First-principles data

We ran HSE06 hybrid DFT on PtS [P42/m, no. 84] and found that its calculated widest DOS gap near the Fermi level EF is 1.212 eV and its calculated E_LUMO − E_HOMO is 1.212 eV. Experimentally, PtS (P42/mmc) has a band gap of 0.64 eV (thermal gap).
When substitutional antimony on the arsenic site (next to 1 Al and 3 Ga) in Ga3Al2PAs4 [Cm, no. 8] (on 1 of 12 sublattice sites) is calculated with r2SCANh, the calculated widest DOS gap near the Fermi level EF is 1.920 eV and the calculated E_LUMO − E_HOMO is 1.920 eV.